First-principles data

[ωB97M(2)//PBE0-D3(BJ)] gas-phase reaction [CuF]2 → 2 CuF (remark: not checked against measurements): dissociation enthalpy at 298 K = 187.3 kJ/mol
[ωB97M(2)//PBE0-D3(BJ)] gas-phase reaction [SrMe2]2 → 2 SrMe2 (remark: not checked against measurements): dissociation enthalpy at 298 K = 227.6 kJ/mol
[ωB97M-V//PBE0-D3(BJ) in PySCF] gas-phase reaction [MoF4]2 → 2 MoF4 (remark: not checked against measurements; a ground state's spin is unsure): dissociation enthalpy at 298 K = 99.7 kJ/mol
[PBE0-D3(BJ)] the gas-phase reaction [Zn(acac)2]2 → 2 Zn(acac)2, acac: acetylacetonato (remark: not checked against measurements; the dimer is a loose pair): dissociation enthalpy at 298 K = 50.5 kJ/mol, reaction entropy at 298 K and 1 bar = 202 J/(mol K)
[ωB97M-V//PBE0-D3(BJ)] the gas-phase reaction [YCl3]2 → 2 YCl3 (remark: not checked against measurements): dissociation enthalpy at 298 K = 209.4 kJ/mol, Gibbs energy of reaction at 298 K and 1 bar = 159 kJ/mol, Gibbs energy of reaction at 500 K and 1 bar = 122 kJ/mol, Gibbs energy of reaction at 700 K and 1 bar = 85 kJ/mol
[ωB97M(2)//PBE0-D3(BJ)] gas-phase reaction [Al(NHtBu)3]2 → 2 Al(NHtBu)3 (remark: not checked against measurements): dissociation enthalpy at 298 K = 222.1 kJ/mol
[ωB97M-V//PBE0-D3(BJ)] gas-phase reaction [Sc(iPr)3]2 → 2 Sc(iPr)3 (remark: not checked against measurements): dissociation enthalpy at 298 K = 189.1 kJ/mol, Gibbs energy of reaction at 298 K and 1 bar = 122 kJ/mol, Gibbs energy of reaction at 500 K and 1 bar = 75 kJ/mol, Gibbs energy of reaction at 700 K and 1 bar = 30 kJ/mol
[r2SCAN-D4//PBE0-D3(BJ)] gas-phase reaction [Zr(NEtMe)4]2 → 2 Zr(NEtMe)4 (remark: not checked against measurements): dissociation enthalpy at 298 K = 47.8 kJ/mol
[r2SCAN-D4//PBE0-D3(BJ)] the gas-phase reaction Zr2Br8 → 2 ZrBr4 (remark: not checked against measurements): dissociation enthalpy at 298 K = 22.8 kJ/mol
[PBE0-D3(BJ)] gas-phase reaction [Be(OiPr)2]2 → 2 Be(OiPr)2 (remark: not checked against measurements): dissociation enthalpy at 298 K = 245.6 kJ/mol, reaction entropy at 298 K and 1 bar = 240 J/(mol K)
[ωB97M-V//PBE0-D3(BJ)] the gas-phase reaction Ru2O2F8 → 2 RuOF4 (remark: not checked against measurements): dissociation enthalpy at 298 K = 19.5 kJ/mol
[ωB97M-V//PBE0-D3(BJ)] gas-phase reaction Co2(CO)8 → 2 Co(CO)4 (remark: not checked against measurements; unsure, as CCSD(T) disagrees): dissociation enthalpy at 298 K = 58.9 kJ/mol
[ωB97M(2)//PBE0-D3(BJ)] gas-phase reaction [AlMe2Cl]2 → 2 AlMe2Cl: dissociation enthalpy at 298 K = 126.2 kJ/mol
[optB88-vdW//PBE0-D3(BJ)] gas-phase reaction Al2(N(CH3)2)6 → 2 Al(N(CH3)2)3 (remark: not checked against measurements): dissociation enthalpy at 298 K = 188.3 kJ/mol
[CCSD(T)//PBE0-D3(BJ)] gas-phase reaction [GeBr2]2 → 2 GeBr2 (remark: not checked against measurements): dissociation enthalpy at 298 K = 76.0 kJ/mol
[ωB97M-V//PBE0-D3(BJ)] gas-phase reaction [BEtCl2]2 → 2 BEtCl2 (remark: not checked against measurements; the dimer is a loose pair): dissociation enthalpy at 298 K = 16.9 kJ/mol, Gibbs energy of reaction at 298 K and 1 bar = -32 kJ/mol, Gibbs energy of reaction at 500 K and 1 bar = -71 kJ/mol, Gibbs energy of reaction at 700 K and 1 bar = -109 kJ/mol
[ωB97M(2)//PBE0-D3(BJ)] gas-phase reaction [GaH2Cl]2 → 2 GaH2Cl (remark: not checked against measurements): dissociation enthalpy at 298 K = 107.1 kJ/mol
[PBE0-D3(BJ)] gas-phase reaction [La(SiH3)3]2 → 2 La(SiH3)3 (remark: not checked against measurements; a species has a lower, rearranged form): dissociation enthalpy at 298 K = 387.6 kJ/mol, reaction entropy at 298 K and 1 bar = 316 J/(mol K)
[CCSD(T)//PBE0-D3(BJ)] gas-phase reaction [ZnH(OEt)]2 → 2 ZnH(OEt) (remark: not checked against measurements): dissociation enthalpy at 298 K = 184.1 kJ/mol
[RPBE//PBE0-D3(BJ)] gas-phase reaction B2H6 → 2 BH3 (remark: not checked against measurements): dissociation enthalpy at 298 K = 166.8 kJ/mol
[PBE0-D3(BJ)] gas-phase reaction W2O4Cl4 → 2 WO2Cl2 (remark: not checked against measurements): dissociation enthalpy at 298 K = 66.0 kJ/mol, reaction entropy at 298 K and 1 bar = 196 J/(mol K)
[ωB97M-V//PBE0-D3(BJ)] gas-phase reaction [InCl2(NEtMe)]2 → 2 InCl2(NEtMe) (remark: not checked against measurements): dissociation enthalpy at 298 K = 251.5 kJ/mol, Gibbs energy of reaction at 298 K and 1 bar = 185 kJ/mol, Gibbs energy of reaction at 500 K and 1 bar = 139 kJ/mol, Gibbs energy of reaction at 700 K and 1 bar = 94 kJ/mol
[CCSD(T)//PBE0-D3(BJ)] gas-phase reaction [InH2(NMe2)]2 → 2 InH2(NMe2) (remark: not checked against measurements): dissociation enthalpy at 298 K = 206.9 kJ/mol
[ωB97M(2)//PBE0-D3(BJ)] gas-phase reaction [ZnMeI]2 → 2 ZnMeI (remark: not checked against measurements): dissociation enthalpy at 298 K = 50.8 kJ/mol
[PBE0-D3(BJ)] gas-phase reaction [NbCl5]2 → 2 NbCl5 (remark: not checked against measurements): dissociation enthalpy at 298 K = 50.8 kJ/mol, reaction entropy at 298 K and 1 bar = 183 J/(mol K)
[ωB97M-V//PBE0-D3(BJ)] gas-phase reaction [Sn(NEt2)2]2 → 2 Sn(NEt2)2 (remark: not checked against measurements): dissociation enthalpy at 298 K = 137.8 kJ/mol, Gibbs energy of reaction at 298 K and 1 bar = 69 kJ/mol, Gibbs energy of reaction at 500 K and 1 bar = 23 kJ/mol, Gibbs energy of reaction at 700 K and 1 bar = -21 kJ/mol
[r2SCAN-D4//PBE0-D3(BJ)] gas-phase reaction [Au(iPr-fmd)]2 → 2 Au(iPr-fmd), iPr-fmd: N,N'-diisopropylformamidinato (remark: not checked against measurements): dissociation enthalpy at 298 K = 526.5 kJ/mol
[PBE0-D3(BJ)] gas-phase reaction [BCl2Br]2 → 2 BCl2Br (remark: not checked against measurements; the dimer is a loose pair): dissociation enthalpy at 298 K = 9.6 kJ/mol, reaction entropy at 298 K and 1 bar = 150 J/(mol K)
[RPBE//PBE0-D3(BJ)] gas-phase reaction Hf2Cl8 → 2 HfCl4 (remark: not checked against measurements): dissociation enthalpy at 298 K = -27.2 kJ/mol
[rev-vdW-DF2//PBE0-D3(BJ)] the gas-phase reaction Ni2Cl4 → 2 NiCl2 (remark: not checked against measurements; a ground state's spin is unsure): dissociation enthalpy at 298 K = 94.6 kJ/mol
[ωB97M-V//PBE0-D3(BJ)] the gas-phase reaction [In(OMe)]2 → 2 In(OMe) (remark: not checked against measurements): dissociation enthalpy at 298 K = 157.3 kJ/mol, Gibbs energy of reaction at 298 K and 1 bar = 107 kJ/mol, Gibbs energy of reaction at 500 K and 1 bar = 72 kJ/mol, Gibbs energy of reaction at 700 K and 1 bar = 39 kJ/mol
[r2SCAN-D4//PBE0-D3(BJ)] the gas-phase reaction [AlMe2(OiPr)]2 → 2 AlMe2(OiPr) (remark: not checked against measurements): dissociation enthalpy at 298 K = 254.2 kJ/mol